Calculated properties

r²SCAN predicts that Ag7Ni2Sn2Sb (space group P-3m1, no. 164) (at a pressure of 12 GPa) has a volume of 16 Å³ per atom.